DFT results

The (0001) surface of Zr5C4 [R-3m] was studied in r2SCAN, where its work function equals 3.66 eV.
the (310) ordered Ge₀.₂Si₀.₈C surface [I4̄, #82] was studied in r2SCAN, where its surface energy equals 3.37 J/m².